Simulation summary

| formula | space group | case | method | remark | result |
|---|---|---|---|---|---|
| C_Ga near the Al$_2$O$_3$/GaN(0001) interface | - | Ga-face GaN(0001)/Al$_2$O$_3$, interface no. 1, 1.3 Å on the GaN side | r2SCAN | one site in one model; a metastable level in HSE06; includes a wider rearrangement of the stack; the same calculation in HSE06 missed its lab check | transition level above valence band of GaN (-2/-3) 2.24 eV |
| a-Ga$_2$O$_3$ | - | O atom (neighbours Ga at 1.89 Å (which has 5 O), Ga at 1.90 Å (4 O), Ga at 1.99 Å (5 O), Ga at 2.10 Å (4 O); 3.97 Å from the defect) at an O vacancy holding one H (charge -1; as H on metal; the missing O was bonded to 3 Ga; nearest metals Ga at 1.6 Å, Ga at 1.9 Å, Ga at 2.1 Å, Ga at 3.2 Å and Ga at 3.4 Å) | LAK on r2SCAN geometries | such values missed their lab check; a learned potential made the glass; metals trap two of the electrons | quadrupole coupling C_Q of ¹⁷O 2.76 MHz; field-gradient asymmetry η 0.41 |
| sp²-bonded amorphous phase of BN | - | reaction B-N + HCl → B-Cl + H-N of one molecule with one B-N bond, for one representative 1.44 Å B–N bond, attacked B coordinated by 3 N, leaving N by 3 B, at 110° and 119° to the breaking bond | r2SCAN on r2SCAN+rVV10 geometries | not checked against measurements; the glass is a bond-switching model | energy of the molecule beside the bond before it reacts (relative to the free gas and the empty glass) 0.64 eV |
| Ge(111):F (1 F per top Ge) | - | etch step H(g) → H (on the site's neighbour Ge), with the surface's Ge-Ge parted (the first reaction of H• near the Ge-Ge back bond of (*Ge)2GeF2; once the site has reacted with 1 F2), 1.25 nm² surface cell | r2SCAN+rVV10 | an adsorbed atom starts beneath the surface | length of the new Ge-H bond in the product 1.53 Å |
| amorphous In-Ga oxide (In:Ga = 1:2) | - | Ga atom (bonded to 5 O; 3.06 Å from the defect) at interstitial H (charge -1; as a hydroxyl; nearest metals Ga at 2.4 Å, Ga at 2.4 Å, Ga at 2.5 Å, In at 2.6 Å and Ga at 3.1 Å) | r2SCAN | not checked against measurements; a learned potential made the glass; metals trap two of the electrons, and in HSE06 such forms are almost never as stable as charge +1; includes a lasting rearrangement of the glass; without the cell's charged background, about 0.2 eV higher per unit of positive charge; with the core hole its sign may differ | initial-state Ga 1s binding-energy shift (relative to its element's mean in the defect-free film) -0.50 eV; initial-state Ga 1s binding-energy shift (relative to the same atom without the defect) -0.04 eV |
| zircon-type hafnium orthosilicate | - | nearest-neighbor $\mathrm{Si_{Hf}}$–$\mathrm{Al_{Si}}$ pair, charge -2, spin 1/2, about C1 symmetry, nucleus: O with 1 Si at 1.60 Å and 1 Hf at 2.14 Å, 2.42 Å from the atom with the most spin | HSE06 | - | net p spin on the atom (in its PAW sphere) 0.036 electrons |
| α-cristobalite SiO2(101) with 2.4 OSiMe3 and 2.4 OH per nm² | - | O atom (in a molecule with no bond to the surface; bonded to H and O; donating an H bond to O; one of 2 alike) of intact adsorbed H2O2, coverage 0.61 per nm² | r2SCAN+rVV10 | one of several forms of this termination; at best metastable, as a reacted form is lower | bond length O-H 0.98 Å; bond length O-O 1.44 Å; hydrogen-bond length from H to its acceptor (donated to O) 1.81 Å; height above the adsorbate-free surface's top heavy atom -1.2 Å |
| molybdenum monophosphide (MoP) | P-6m2 | vacancy-mediated migration of Ga, at a Mo lattice site with a paired Mo vacancy, rich limits bounded by the pure elements or by spontaneously forming vacancies, no competing compounds included | PBEsol on r2SCAN geometries | the same calculation in r2SCAN missed its lab check; a structure wasn't relaxed in its final electronic state; diffusion in real samples may be far faster | activation energy of diffusion with equilibrium vacancies (Mo-rich) 5.80 eV; activation energy of diffusion with equilibrium vacancies (P-rich) 4.27 eV |
| tantalum disilicide (TaSi$_2$) | P6$_2$22 | $\mathrm{Cd_{i}}$ center | RPBE on r2SCAN geometries | not checked against measurements; it pushes an atom of Si off its site | solution energy (against bulk Cd) 6.10 eV |
| thermal ALD of Ni2Al3 on Al-terminated Ni2Al3(10-11) from Ni(CH2CHCH2)2, then AlH3(N(CH3)3) | - | doses: 10 Pa for 2 s then 100 Pa for 10 s, with 5 s purges | a mean-field microkinetic model on RPBE//rev-vdW-DF2 (worse than guessing on published processes) | this model missed its lab check; growth from the precursor alone may be false; the precursor already loosens a ligand as it lands; the model has no sink for the precursor's carbon, so any that stays limits growth; the cycles deposit an excess of the co-reactant's metal, off the film's composition; the amount may depend on the film's assumed reach; the co-reactant alone keeps depositing its own metal | net Al growth per cycle (300 °C) 9.2e+06 atoms/nm²; net Ni growth per cycle (300 °C) 3.7 atoms/nm² |
| clean GaAs(110) slab | - | surface Ga atom (bonded to 2 As, and to F and N of the adsorbate; 0.2 Å below the adsorbate-free surface's top heavy atom) beside reacted NF3 (split into FN (on As and Ga) and 2 × F (on Ga)), adsorbed at a surface density of 0.74 × 10¹⁴ per cm² | r2SCAN ΔSCF on r2SCAN+rVV10 geometries | its lab check passed, but had no case like this; other products may be lower | core-level Ga 2p3/2 binding-energy shift (relative to the substrate's own line) -0.07 eV; initial-state part of the Ga 2p3/2 shift (relative to the substrate's own line) -0.73 eV; final-state (screening) part of the Ga 2p3/2 shift (relative to the substrate's own line) 0.66 eV |
| Ti substituting for Si at the (211) twin boundary in C11b MoSi2 | - | most stable site, one solute atom per 0.85 nm² | r2SCAN | - | shortest Ti-Si distance from the solute 2.61 Å; shortest Ti-Mo distance from the solute 2.68 Å; Bader charge of the Ti solute 1.31 e; Voronoi volume of the Ti solute 15.5 Å³ |
| hydroxylated anatase TiO$_2$(001) at a terminal OH coverage of 4.7 nm⁻² | - | surface Ti atom (bonded to 5 O, and to O of the adsorbate; 1.5 Å below the adsorbate-free surface's top heavy atom) beside the adsorbed product of the step O-Ti(OEt)3* + H2O → O-Ti(OH)(OEt)2* + EtOH (earlier: Ti(OEt)4 monomer binds at O-H and loses OEt as EtOH), adsorbed at a surface density of 0.78 × 10¹⁴ per cm² | PBEsol ΔSCF on r2SCAN+rVV10 geometries | its lab check passed, but had no case like this; the real surface's full reconstruction is left out; the product may have lower forms; less sure for a transition metal in a compound | core-level Ti 2p3/2 binding-energy shift (relative to the substrate's own line) -0.13 eV |
| amorphous indium gallium zinc oxide with an atomic ratio of In:Ga:Zn = 10:1:1 | - | In atom (with a share of the trapped electrons; neighbours O at 2.18, 2.19 and 2.29 Å; H at 1.86 Å; nearest metal Ga at 2.76 Å; 1.4 Å from the defect) at an O vacancy with one H 2.5 Å away (charge -1; as H on metal; the missing O was bonded to 2 In and 1 Ga; the metals nearest to the vacant site are In at 1.4 Å, Ga at 1.6 Å, In at 2.2 Å, In at 3.2 Å and In at 3.5 Å) | r2SCAN ΔSCF | not checked against measurements; a learned potential made the glass; metals trap two of the electrons, and in HSE06 such forms are almost never as stable as charge +1; without the cell's charged background, about 0.2 eV higher per unit of positive charge | core-level In 3d binding-energy shift (relative to its element's mean in the defect-free film) 0.08 eV |
| tetragonal lead titanium oxide | - | $\mathrm{Ni_{Ti}}$ center | r2SCAN with HSE06 band edges | such peaks were too low in GaN; this method missed its lab check on levels | emission peak if radiative (electron capture at charge -1) 1.59 eV |
| reaction ZrCl4* + Al* → ZrCl3* + AlCl* on Al-terminated D023-ZrAl3(110) | - | - | optB88-vdW//rev-vdW-DF2 | this method puts whole depositions too far uphill | reaction energy (each species adsorbed separately) 0.82 eV |